PET-OMAD-S (machine-learned potential) gives a neutral Mg vacancy (next to 2 As and 10 Mg) in Mg6SnAs (space group Amm2) (32-atom cell, from the pure elements) an energy of formation of 0.23 eV. PET-MAD-S 1.6+D3(BJ) (machine-learned potential) gives a neutral Te vacancy in TeSe2 (space group P43212) (24-atom cell, Se-rich) an energy of formation of 0.86 eV. r²SCAN gives neutral O_i in Au (gold) (vs. pure elements, 27 atoms/cell) (remark: doubtful: it includes the strain energy of another functional's geometry) an energy of formation of 0.98 eV. GGA-PBE predicts that a neutral Al vacancy (site 1 of 4) in Nb3Al5 (space group Pmmm) (32-atom cell, Nb-rich) (remark: doubtful: it includes the strain energy of another functional's geometry) has an energy of formation of 1.71 eV. RPBE predicts that neutral V_Ir in CoIrSi2 (space group P21) (vs. pure elements, 32 atoms/cell) (remark: doubtful: it includes the strain energy of another functional's geometry) has an energy of formation of 0.97 eV. PBEsol+D3(BJ) predicts that a neutral Te vacancy in Cd3Se2Te (space group Cmc21) (36-atom cell, from the pure elements) (remark: doubtful: it includes the strain energy of another functional's geometry) has an energy of formation of 3.11 eV. GGA-PBEsol gives a neutral Te vacancy (6-fold site) in a sheet of Sc2SeTe2 (35-atom cell, from the pure elements) an energy of formation of 3.27 eV. GGA-PBE predicts that neutral V_S (next to 6 Pb) in SnPb2S3 (space group P-3m1) (vs. pure elements, 24 atoms/cell) has an energy of formation of 2.08 eV. r²SCAN gives neutral V_Nb in Al2Ru4NbTi (space group P4/mmm) (vs. pure elements, 32 atoms/cell) an energy of formation of 5.10 eV. GGA-PBEsol predicts that a neutral Si vacancy (site 1 of 3) in SnSiC2 (space group P3m1) (36-atom cell, from the pure elements) has an energy of formation of 7.28 eV. r²SCAN predicts that neutral V_O in cuprite dicopper oxide (24-site supercell, μ_O at the O-rich limit) has an energy of formation of 2.53 eV. In experiments on Li (Im-3m), the vacancy formation energy is 0.48 eV (high end of differing experimental values). TPSS gives neutral V_Li in bcc metallic lithium (vs. pure elements, 54 atoms/cell) (remark: doubtful: it includes the strain energy of another functional's geometry) an energy of formation of 0.08 eV. GGA-PBEsol gives neutral V_Nb (site 2 of 2) in ordered Ta0.25Nb0.75O2 (space group Cmmm) (vs. pure elements, 24 atoms/cell) an energy of formation of 1.31 eV. GGA-PBEsol gives neutral V_O (next to 2 Ge and 1 Sn) in ordered Sn0.5Ge0.5O2 (space group P2/c) (vs. pure elements, 24 atoms/cell) an energy of formation of 3.75 eV. r²SCAN+D3(BJ) gives neutral V_N (site 8 of 12) in Al6GaYIn4N12 (space group P1) (vs. pure elements, 24 atoms/cell) an energy of formation of 5.33 eV. r²SCAN predicts that a neutral O vacancy in hexagonal LiO (space group P63/mmc) (32-atom cell, Li-rich) has an energy of formation of -2.23 eV. SevenNet-l3i5 (machine-learned potential) predicts that neutral V_O (next to 1 Al, 1 As and 1 Li) in AlLiAs2O7 (space group C2) (vs. pure elements, 33 atoms/cell) has an energy of formation of 2.09 eV. PBEsol+D3 predicts that neutral Si_Ge (site 2 of 2) in ordered Ge0.5Si0.5O2 (space group Pmmm) (vs. pure elements, 36 atoms/cell) (remark: doubtful: it includes the strain energy of another functional's geometry) has an energy of formation of -3.06 eV. PET-OMat-S (machine-learned potential) predicts that neutral V_Cr in TiCrS4 (space group Cmmm) (vs. pure elements, 24 atoms/cell) has an energy of formation of 3.79 eV. GGA-PBE predicts that neutral V_C (site 2 of 4) in Ta5Zr2C7 (space group C2/m) (vs. pure elements, 28 atoms/cell) (remark: doubtful: it includes the strain energy of another functional's geometry) has an energy of formation of 0.64 eV. LDA gives neutral V_Se in ordered CdSe0.5Te0.5 (space group P3m1) (vs. pure elements, 36 atoms/cell) an energy of formation of 2.65 eV. PW91 predicts that neutral Ge_C in SnSi2CGe2 (space group P3m1) (vs. pure elements, 24 atoms/cell) (remark: doubtful: it includes the strain energy of another functional's geometry) has an energy of formation of -0.22 eV. GGA-PBEsol gives neutral V_S (site 1 of 4) in 8H-zinc(II) sulfide (48-site supercell, μ_S at the S-rich limit) an energy of formation of 3.63 eV. GGA-PBE gives a neutral Ge vacancy (site 1 of 6) in Sc5Ta5Ge6 (space group Pm) (32-atom cell, from the pure elements) an energy of formation of 3.35 eV.